{"compound": "Pb2Mg2Ba", "space_group": "P4/nmm, #129", "system": "DFT-r2SCAN optimised crystal structure", "method": "r2SCAN + spin-orbit coupling", "average Fermi velocity [×10⁵ m/s]": 8.48}
{"compound": "Pd2Y3", "space_group": "R-3, #148", "system": "DFT-r2SCAN optimised crystal structure", "method": "r²SCAN", "remark": "a lower, magnetic state may exist", "average Fermi velocity [×10⁵ m/s]": 1.97}
{"compound": "Li2IrGa", "space_group": "F-43m", "system": "r2SCAN structure", "method": "HSE", "average Fermi velocity [×10⁵ m/s]": 10.6}
{"compound": "CuBaP", "space_group": "P6_3/mmc, #194", "system": "DFT-r2SCAN optimised crystal structure", "method": "r2SCAN + spin-orbit coupling", "average Fermi velocity [×10⁵ m/s]": 4.18}
{"compound": "Ag4SrSb2", "space_group": "R-3m, #166", "system": "DFT-r2SCAN optimised crystal structure", "method": "r2SCAN + spin-orbit coupling", "average Fermi velocity [×10⁵ m/s]": 5.94}
{"compound": "AuPb3", "space_group": "I-42m", "system": "r2SCAN structure", "method": "GGA-PBEsol", "average Fermi velocity [×10⁵ m/s]": 6.10}
{"compound": "Pd2Nb", "space_group": "Immm, #71", "system": "r2SCAN-optimized geometry with lattice parameters a < b < c", "method": "r²SCAN", "average Fermi velocity [×10⁵ m/s]": 6.21}
{"compound": "NiTiAs", "space_group": "Pnma, #62", "system": "r2SCAN-relaxed structure, b < a < c", "method": "HSE", "average Fermi velocity [×10⁵ m/s]": 3.13}
{"compound": "Ni2Ga3", "space_group": "P-3m1", "system": "r2SCAN structure", "method": "LAK", "average Fermi velocity [×10⁵ m/s]": 8.47}
{"compound": "SnCuLu", "space_group": "P6_3/mmc, #194", "system": "DFT-r2SCAN optimised crystal structure", "method": "HSE", "average Fermi velocity [×10⁵ m/s]": 7.55}
{"compound": "Sn5Rh3Y2", "space_group": "Cmc2_1, #36", "system": "DFT-r2SCAN optimised structure, a_0 < c_0 < b_0", "method": "GGA-PBEsol", "average Fermi velocity [×10⁵ m/s]": 4.43}
{"compound": "TaNiAs", "space_group": "Pnma", "system": "r2SCAN structure, axes b < a < c", "method": "HSE", "average Fermi velocity [×10⁵ m/s]": 6.34}
{"compound": "Zr3Pd4", "space_group": "R-3", "system": "r2SCAN structure", "method": "r²SCAN", "average Fermi velocity [×10⁵ m/s]": 3.21}
{"compound": "PtLi2Sb", "space_group": "F-43m, #216", "system": "DFT-r2SCAN optimised crystal structure", "method": "HSE", "average Fermi velocity [×10⁵ m/s]": 10.3}
{"compound": "Au3Zn", "space_group": "Cmce", "system": "r2SCAN structure, axes c < b < a", "method": "GGA-PBEsol", "average Fermi velocity [×10⁵ m/s]": 8.97}
{"compound": "Bi2Zr", "space_group": "Pnnm, #58", "system": "after r2SCAN structural relaxation, unit cell with c < a < b", "method": "GGA-PBEsol", "remark": "without dispersion, so weakly bound layers or chains may lie too far apart", "average Fermi velocity [×10⁵ m/s]": 3.50}